We ran HISS on N_O + H near the interface of amorphous HfO2 on amorphous InGaZn4O7 (z = 0.5 Å into amorphous InGaZn4O7, with z = 0 at interface 1) (remark: one site in one model; the passivant doesn't stay bonded at the defect; includes a wider rearrangement of the stack; its depth differs with its charge; the same calculation in HSE06 missed its lab check) and found that its Fermi level above the amorphous InGaZn4O7 VBM at which charge states +3 and +2 have equal formation energy is 2.28 eV and its Fermi level above the amorphous InGaZn4O7 VBM at which charge states +3 and 0 have equal formation energy is 2.22 eV.